{"formula": "SiH₂Cl₂ on clean Cu(111)", "case": "intact molecule, surface coverage 1.14 nm^-2", "xc": "r2SCAN+rVV10", "shortest bond from adsorbate Si to surface Cu [Å]": 2.30, "shortest bond from adsorbate H to surface Cu [Å]": 1.61, "largest Si-H bond length change, adsorbed minus free molecule [Å]": 0.209, "largest Si-Cl bond length change, adsorbed minus free molecule [Å]": 0.029}